Calculated properties

- tetragonal Ge1 Ni7 P2 (space group I4/mmm): r2SCAN volume 11.4 Å³/atom